DFT results

Within HSE06 on r2SCAN geometries, an In atom (neighbours O at 2.04, 2.06, 2.20, 2.25, 2.43 and 2.45 Å; nearest metal Zn at 2.94 Å; 5.48 Å from the defect) at an O vacancy with one H 4.0 Å away (charge 0; as H on metal; the missing O was bonded to 3 In and 1 Ga; the metals nearest to the vacant site are In at 1.8 Å, In at 1.9 Å, In at 2.5 Å, In at 3.3 Å and In at 3.4 Å) in amorphous In-Ga-Zn oxide (In:Ga:Zn = 4:1:1) (remark: a learned potential made the glass; it may ionize in a larger cell; this form is never the stable one in HSE06) is found to have a local s spin magnetization inside the PAW sphere of 0.002 electrons, a p-electron spin moment of the atom within its PAW sphere of 0.001 electrons and a d contribution to the atomic spin moment inside the PAW sphere of 0.001 electrons.
Within r2SCAN+rVV10 on r2SCAN geometries, one impact of a neutral 15 eV Ar atom on bare TiN(100) (incident along the normal, aimed at a point 0.1 Å from the middle of the widest gap between the top atoms, on a line that passes 1.40 Å from N at the top and 1.58 Å from N at the top, slab at 0 K, at the moment of the greatest force on the projectile) (remark: not checked against measurements; one trajectory, not a mean) is found to have a potential energy referenced to the undisturbed surface and a distant projectile of 9.18 eV.
the decomposition of surface-bound CFO to surface-bound CO and fluorine adatom on Pt(111) was studied in RPBE//rev-vdW-DF2, where its ETS − EIS, with the adsorbed reactant as initial state equals 0.39 eV.
Within DFT-HSE06, the Ga-La pair (Ga_Hf–La_Hf) in HfZrO4 in #7 (polar orthorhombic phase, Hf and Zr in alternate (001) planes, charge -1, spin 1/2, about C1 symmetry, nucleus: Ga with 4 O at 1.88 to 1.93 Å, part of the defect, 2.81 Å from the atom with the most spin) (remark: this charge is never the stable one; the isotropic part lacks core polarization) is found to have a gallium-69 hyperfine parameter along the principal axis of weakest coupling of -38.8 MHz, an intermediate-magnitude principal value of the ⁶⁹Ga hyperfine tensor of -39.2 MHz and a largest-magnitude principal value of the ⁶⁹Ga hyperfine tensor of -41.2 MHz.
An N atom (bonded to H and 2 C, and to Hf of the surface; donating an H bond to O) of intact adsorbed HNEt2 on monoclinic HfO2(-111) hydroxylated to 2.3 bridged and 2.3 terminal OH groups/nm² (adsorption density 0.76 nm⁻²) was studied in r2SCAN ΔSCF on r2SCAN+rVV10 geometries (remark: not checked against measurements), where its core-level N 1s binding-energy shift (relative to N bonded to H and 2 C in gaseous HNEt2) equals -0.14 eV, its initial-state part of the N 1s shift (relative to N bonded to H and 2 C in gaseous HNEt2) equals 1.49 eV and its final-state (screening) part of the N 1s shift (relative to N bonded to H and 2 C in gaseous HNEt2) equals -1.63 eV.
the reaction Ni(iPr-amd)2* + H* → Ni(iPr-amd)* + HiPr-amd* on Ni/Si-terminated NiSi(111) (HiPr-amd: N,N'-diisopropylacetamidine, iPr-amd: N,N'-diisopropylacetamidinate) was studied in RPBE//rev-vdW-DF2 (remark: the surface itself rearranges), where its Ea relative to separately adsorbed reactants equals 0.80 eV.
Within DFT-r2SCAN, an O atom (bonded to 4 In; 2.97 Å from the defect) at interstitial H (charge -1; as a hydroxyl; nearest metals In at 2.6 Å, In at 2.7 Å, In at 2.7 Å, In at 3.0 Å and In at 3.1 Å) in amorphous InZnO_x (In/Zn = 5/1) (remark: not checked against measurements; a learned potential made the glass; it may ionize in a larger cell; metals trap two of the electrons, and in HSE06 such forms are almost never as stable as charge +1; includes a lasting rearrangement of the glass; without the cell's charged background, about 0.2 eV higher per unit of positive charge; with the core hole its sign may differ) is found to have an initial-state O 1s binding energy relative to the average for oxygen in the defect-free film of -0.14 eV and an initial-state O 1s core-level binding energy shift relative to the same atom in the defect-free structure of -0.43 eV.
Within rev-vdW-DF2, the band of the Mo-O stretch of O bonded to Mo (one mode per cell) at the reacting site after the step O-H* + O-MoO2Cl* → (O)2MoO2* + HCl (earlier: MoO2Cl2 binds at O-H and loses Cl as HCl) on Si(100)-(2×1) with 0.5 ML OH and 0.5 ML H (one of each on every dimer, OH all on one side of the row) (supercell cross-section 1.2 nm²) (remark: the product may have lower forms) is found to have a wave number (harmonic) of 984 1/cm.
Within B2GP-PLYP-D3(BJ)//ωB97X-D3(BJ), the gas-phase dissociative ionization e⁻ + TeMe(OtBu) → TeMe + OtBu⁺ (rearranged) + 2 e⁻ (remark: not checked against measurements) is found to have a thermodynamic threshold energy at 0 K of 8.05 eV.
Within RPBE, O diffusion along the coincidence interface of Cu(111) with N-terminated wurtzite AlN(000-1) (13:9 coincidence cell, rotation angle 13.9°, AlN strained by -2.2% and -2.2%) (remark: the same calculation in r2SCAN missed its lab check; an idealized interface; some host atoms leave their sites in the lowest form; the cell's two interfaces act on each other across the thin layer) is found to have a barrier to interstitial diffusion of O along [-101] of 0.36 eV and a barrier to interstitial diffusion of O along [1-21] of 0.36 eV.
Within LDA on r2SCAN+rVV10 geometries, a slab model of the orthorhombic Pca21 ZrO2 (010) surface (free-standing, 6 cation layers) (polar c axis, 2 NH substituting for O per face in a 27 Å² surface cell) (remark: not checked against measurements; the bare film is only metastable) is found to have an E(products) − E(reactants) per O replaced by NH when the bare slab reacts with NH3 and liberates H2O of 0.774 eV.
an O vacancy near the interface of amorphous ZrO2 on amorphous SiO2 (1.4 Å into the amorphous SiO2 from interface 2, at a site bonded to 2 Si + 1 Zr) was studied in HISS (remark: one site in one model; not converged with the cell's size; the same calculation in HSE06 missed its lab check), where its E(0/-1) − EV, with EV of amorphous ZrO2 equals 5.78 eV.
Within PBEsol on HSE06 geometries, interstitial F next to interstitial O in zinc-blende SiGe in F-43m (an ordered alloy, charge 0, spin 1/2, about Cs symmetry, nucleus: Si with 4 Ge at 2.38 to 2.40 Å, 2.38 Å from the atom with the most spin) (remark: this charge is never the stable one; sensitive to the k-mesh) is found to have an atomic spin population (Voronoi partitioning) of 0.037 electrons.
Within DFT-r2SCAN, Li on Ga's site next to interstitial H in wurtzite GaN in P63mc (charge -1) (remark: such values missed their lab check, which had only other elements) is found to have an initial-state chemical shift of the Ga 2p binding energy with respect to the defect-free host, averaged over 3 atoms located 3.1 Å from the center of the defect of -0.20 eV, an initial-state chemical shift of the Ga 2p binding energy with respect to the defect-free host, averaged over 5 atoms located 3.2 Å from the center of the defect of -0.61 eV and an initial-state chemical shift of the Ga 2p binding energy with respect to the defect-free host, averaged over 3 atoms located 3.4 Å from the center of the defect of -0.54 eV.
the aqueous reaction HCl + Si(OH)3(OIn(OH)2(H2O)) → Si(OH)4 + InCl(OH)2(H2O) (undissociated molecules at 1 mol/L in pure water, no explicit solvent) was studied in LC-ωPBE-D3(BJ)/SMD//B3LYP-D4 (remark: checked against only a few measurements), where its reaction Gibbs energy ΔrG at 25 °C equals -74.0 kJ/mol.
Within HSE06 on r2SCAN geometries, 3C-SiC:Be (F-43m, [Be] = 1.5×10²¹ cm⁻³, 3.12% of C sites) (periodic dopant array, charge state q = 0, cell fixed to the undoped r2SCAN lattice, local symmetry -42m, no SOC) (remark: not checked against measurements; another form is close in energy, and other methods may prefer it) is found to have a calculated E_LUMO − E_HOMO of the doped cell over the sampled k-points of 0.550 eV.
Within DD-PBE0 on HSE06 geometries, Ag on Al's site in wurtzite AlN in P63mc (charge 0, spin 1, about C1 symmetry, nucleus: N with 3 Al at 1.87 to 1.89 Å and 1 Ag at 2.17 Å, with the most spin) is found to have an a_iso(¹⁴N) of 9.79 MHz, an axial part b of the ¹⁴N hyperfine interaction (A∥ = a_iso + 2b) of 11.3 MHz, a quadrupolar coupling constant CQ for nitrogen-14 of 4.13 MHz and an atomic spin population (Voronoi partitioning) of 0.469 electrons.
2H-MoS2 (P63/mmc) substitutionally doped with osmium to 7.7×10²⁰ cm⁻³ (4.17% of the molybdenum sites) (layered bulk, q = 0 dopants in a periodic supercell, cell fixed at the host r2SCAN+rVV10 lattice, dopant site mm2, spin-orbit coupling not included) was studied in LAK on r2SCAN+rVV10 geometries (remark: not checked against measurements), where its shift on doping of the fourth-lowest level into which the conduction band edge splits equals 0.258 eV and its spectral weight fraction of the fourth-lowest component of the split conduction band edge equals 8 %.
the reaction Ni(tmeda)(C2H5)Cl* → Ni(tmeda)Cl* + C2H5* on Al-terminated Ni2Al3(10-11) (tmeda: tetramethylethylenediamine) was studied in harmonic transition-state theory on rev-vdW-DF2 (remark: this method missed its lab check on barriers; a bond is so stretched that an adsorbate may be little more than its pieces; a pose with a barely broken bond is lower), where its lg(k_fwd/s⁻¹) at 200 °C equals 9.7, its lg(k_fwd/s⁻¹) at 300 °C equals 10.2 and its lg(k_fwd/s⁻¹) at 400 °C equals 10.6.
the gas-phase ion-pair formation e⁻ + Si(OMe)3(dmp) → Si(OMe)2(dmp)⁺ + OCH3⁻ + e⁻ (dmp: 3-dimethylaminopropyl) was studied in r2SCAN-D4//ωB97X-D3(BJ) (remark: not checked against measurements), where its thermodynamic threshold energy at 0 K equals 7.14 eV.
Within r2SCAN+rVV10//rev-vdW-DF2, the reaction Ni(Cp)* → Ni(cyclo[CCHCHCHCH])* + H* on Al-terminated NiAl(100) (remark: the same calculation in rev-vdW-DF2 missed its lab check) is found to have an ETS − EIS, with the adsorbed reactant as initial state of 1.55 eV.
A C atom (bonded to 2 H, C and Si) of intact adsorbed (3-aminopropyl)triethoxysilane on Ru(0001), with a quarter layer of O in hcp hollows (2×2) (coverage 0.57 per nm²) was studied in r2SCAN on r2SCAN+rVV10 geometries, where its ground-state q_Bader(C) equals -0.72 e, its Bader charge on core-ionised C, counting the hole's positive charge equals -1.40 e and its screening electrons gained by the adsorbate with the core hole (Bader count, which overstates charge transfer) equals 0.33.
An In atom (bonded to 5 O at 2.08 to 2.29 Å) in amorphous In-Ga-Zn oxide (In:Ga:Zn = 1:4:1) (defect-free, quenched sample 5) was studied in r2SCAN with semicore states (remark: such values missed their lab check, which had only other elements; a learned potential made the glass), where its ¹¹⁵In quadrupolar coupling constant C_Q equals -296 MHz.
Within LAK on r2SCAN geometries, a Ga atom (bonded to 5 O; 3.92 Å from the defect) at an O vacancy (charge 0; the missing O was bonded to 2 Ga and 1 Zn; nearest metals Ga at 1.6 Å, Ga at 1.7 Å, Zn at 2.7 Å, Ga at 3.4 Å and Zn at 3.5 Å) in amorphous In-Ga-Zn oxide (In:Ga:Zn = 2:3:1) (remark: such values missed their lab check; a learned potential made the glass) is found to have a C_Q (e²qQ/h) of ⁷¹Ga of -9.4 MHz.
An O atom (of a hydroxyl; neighbours Zn at 1.97 Å (which has 4 O), In at 2.12 Å (4 O), In at 2.49 Å (6 O); H at 0.975 Å; 0.97 Å from the defect) at interstitial H (charge +1; as a hydroxyl; nearest metals Zn at 2.4 Å, In at 2.6 Å, In at 2.9 Å, In at 3.1 Å and Ga at 3.2 Å) in low-density amorphous structure of InGaZnO4 at 5.24 grams per cubic centimetre (1 eV smearing, energy calibration from the experimental ZnO peak position) was studied in LAK with a full core hole on r2SCAN geometries (remark: such values missed their lab check; a learned potential made the glass), where its oxygen K-edge photoabsorption onset (defined by σ reaching 0.25 Mb) equals 533.54 eV, its O K-edge XAS centroid (528–548 eV) equals 539.18 eV, its energy position of peak 1 of 2 in the O K-edge X-ray absorption near-edge structure equals 535.7 eV and its position of the 2nd of 2 oxygen K-edge absorption peaks equals 541.4 eV.
Within HISS, a V_O–2H complex near the Si4O5N2/Si(001) interface (in the silicon, 0.6 Å away from interface 2) (remark: one site in one model; one charge is only metastable; a nearby site is lower; a lower state of another sort isn't counted; the same calculation in HSE06 missed its lab check) is found to have a (+1/0) charge transition level above the Si VBM of -0.82 eV.
Within r2SCAN ΔSCF on r2SCAN+rVV10 geometries, a W atom (in CH3F4W; bonded to 4 F and C, and to O of the surface) of the adsorbed product of the step O-WF5* + AlMe3 → O-WMeF4* + AlMe2F (earlier: WF6 binds at O-H and loses F as HF) on (101) surface of α-cristobalite SiO2 with a single-silanol density of 4.9 nm⁻² (adsorption density 0.61 nm⁻²) (remark: not checked against measurements; the product may have lower forms; less sure for a transition metal in a compound) is found to have an initial-state component of the W 4f7/2 binding energy shift with respect to W coordinated by 6 F atoms in gaseous WF6 of -1.41 eV.
Within ωB97M-V/SMD//B3LYP-D4, SiGe etching by aqueous HF2⁻ plus NH4⁺ (cluster SiH(GeH3)(OH)-GeH3, Si-Ge bond broken) (microsolvated by 3 additional H2O, c(preassociated etchant) = 1 mol/L, associative path) (remark: this method missed its lab check) is found to have a G(reactant complex) − G(separated reactants) at 25 °C of 22.9 kJ/mol, a first transition-state free energy referenced to the reactants at infinite separation (silicon–fluorine bond formation, 25 °C) of 56.7 kJ/mol, a Gibbs free energy at 25 °C of adduct intermediate Int1 referenced to the infinitely separated reactants of 35.1 kJ/mol, a Gibbs free energy change ΔG on going from the separated reactants to the second TS (Si–Ge scission) at 25 °C of 55.6 kJ/mol, a Gibbs free energy of the second intermediate (bond cleaved, new group on the central atom) relative to the separated reactants at 25 °C of 41.2 kJ/mol and a ΔG(TS3, 3 H transfers) vs. separated reactants at 25 °C of 46.4 kJ/mol.
Within HSE06 on r2SCAN geometries, Si_Ge-doped rutile-type GeO2 (P42/mnm) at 6.25% Ge-site occupancy (2.2×10^21 cm^-3) (periodic dopants in the neutral charge state, lattice vectors of the r2SCAN-relaxed undoped host, spin-orbit effects omitted) (remark: not checked against measurements) is found to have a doping-induced valence band edge shift (aligned at the host cores) of 0.046 eV, a valence-band-edge spectral weight after doping of 99 %, a Si character at the top of the valence band of 0.0 %, a CBM shift upon doping, with host-core alignment of 0.046 eV, a spectral weight retained by the conduction band edge of 99 % and a projection of the CBM state onto Si of 1.8 %.
Hf migration by the vacancy mechanism in TiB2 in P6/mmm (on Ti's site, paired with a vacancy of Ti) was studied in optB86b-vdW on r2SCAN geometries (remark: not checked against measurements; activation energies built on it missed their lab check), where its activation energy for migration within the (001) plane equals 6.49 eV, its upper-bound activation energy for migration in three dimensions equals 10.72 eV and its E_saddle,max (solute hops) − E_min (solute–vacancy pair) equals 6.49 eV.
Within RPBE on rescaled r2SCAN geometries, a free-standing 0.45 nm thick (10-11) film of Ti in P63/mmc (4 atomic layers, both faces Ti-terminated and cut 0.37 Å above the next layer) is found to have a maximum atomic magnetic moment of 0.70 μB, a min. on-site moment μ_min (negative if antiparallel to μ_max) of -0.70 μB and a summed site magnetic moments Σm_i per 4-atom cell of 0.00 μB.
Within PBEsol ΔSCF on r2SCAN+rVV10 geometries, a Xe atom (no bond to the surface) of reacted XeF2 (split into Xe (with no bond to the surface) and 2 × F (on Mg)) on pristine MgO (100) facet (adsorption density 0.71 nm⁻²) (remark: its lab check passed, but had no case like this; other products may be lower) is found to have a BE(Xe 3d5/2) relative to E_vac of the surface prior to adsorption (single-line experimental calibration) of 675.12 eV.